Calculated properties

We ran r2SCAN meta-GGA on CsCuSe4 (space group P212121) and found that its magnetic moment per atom is 0.00 μB per atom.
When AlCrCuSi (space group P4/nmm) is calculated with r2SCAN meta-GGA, the magnetic moment per atom is 0.00 μB per atom.
When full-Heusler Fe2SiTi is calculated with r2SCAN meta-GGA, the ρ is 6.93 g/cm³, the energy relative to competing phases is -39 meV atom⁻¹ and the cohesive energy of the solid is 5.20 eV atom⁻¹.
We ran RPBE on O6SrTi2U (space group Pmn21) (compare: mixture) and found that its RPBE equilibrium volume is 12.58 Å³ per atom, its formation energy computed using the RPBE functional is -2.800 eV atom⁻¹ and its RPBE max. site moment is 2.00 μ_B.
When AgBiCs2 (space group Cmcm) is calculated with the RPA on the volume (on PBEsol's orbitals), the RPA atomic volume is 42.80 Å³ per atom.
We ran r2SCAN+U fit to orders, Monte Carlo on TlNiCl3 (space group Pm-3m) (transition: Néel) and found that its T_N (fit to magnetic configurations) is 338 K. When TlNiCl3 (P63/mmc) is measured, the Néel temperature is 13 K (magnetic susceptibility).
When AsIrTe (space group Pca21) is calculated with r2SCAN meta-GGA, the ρ is 10.97 g/cm³. When AsIrTe (pyrite type, Pa-3) is measured, the density is 11.19 g/cm³ (298 K, X-ray density).
We ran r2SCAN meta-GGA on HfNiSi2 (space group P4/nmm) and found that its theoretical energy gap is 0.00 eV.
When BaBiRh (space group P213) is calculated with r2SCAN+rVV10, the modulus of rigidity (G) is 14 GPa and the Young's modulus is 39 GPa.
When Al4FeRe (space group Cmmm) is calculated with r2SCAN meta-GGA, the maximum local magnetic moment is 1.47 μ_B, the magnetization is 0.00 T, the abs((N_↑ − N_↓)/(N_↑ + N_↓)) at EF is 0.0 % and the FM stabilisation energy against the most favourable competing order is -23.5 meV per magnetic atom.
We ran r2SCAN+rVV10 on RuBi4Br2 (space group C2/m) and found that its theoretical energy gap is 0.57 eV.
When ScMn6GaSn5 (space group P6mm) is calculated with r2SCAN meta-GGA, the enthalpy of formation is -0.14 eV atom⁻¹.
We ran r2SCAN meta-GGA on Mg3O12Sc2Si3 (space group Pnma) and found that its atomic volume is 11.2 Å³ per atom.
When Cl2Hg7O6 (space group C2) is calculated with r2SCAN+D4, the magnetic moment per atom is 0.00 μB per atom.
We ran DFT (PBE) on CaCr3O4 (space group Pm-3n) and found that its atomic volume is 11.3 Å³ per atom.
When FeMnN2 (space group F-43m) is calculated with r2SCAN meta-GGA, the maximum local magnetic moment is 3.03 μ_B, the magnetization is 0.00 T and the abs((N_↑ − N_↓)/(N_↑ + N_↓)) at EF is 0.0 %.
We ran r2SCAN+D4 on Cl2H2P (space group P1) (nonmagnetic calculation) and found that its atomic volume is 19.3 Å³ per atom.
We ran r2SCAN meta-GGA on MnO4Pd (space group I41md) and found that its theoretical minimum direct band gap is 0.20 eV.
We ran r2SCAN+U on Br7Cr3Te (space group P3m1) and found that its enthalpy of formation is -0.90 eV atom⁻¹.
When C2CrGd (space group Amm2) is calculated with r2SCAN meta-GGA, the ρ is 7.34 g/cm³, the energy relative to competing phases is 83 meV atom⁻¹, the cohesive energy of the solid is 5.90 eV atom⁻¹ and the total DOS at the Fermi energy is 0.46 per eV per atom.
When BaCsP (space group P4/nmm) is calculated with HSE06, on r2SCAN's cells, the pressure derivative of the HSE06 energy gap is 254.5 meV per GPa.
When F4Fe2O (space group I222) is calculated with r2SCAN+U, the maximum local magnetic moment is 3.75 μ_B, the magnetization is 0.00 T and the FM stabilisation energy against the most favourable competing order is -269.8 meV per magnetic atom.
We ran r2SCAN+U on CoAl3O6 (space group R3) and found that its ρ is 4.60 g/cm³ and its energy relative to competing phases is 22 meV atom⁻¹.
When GeIrY (space group Pnma) is calculated with r2SCAN meta-GGA, the K0 is 144 GPa.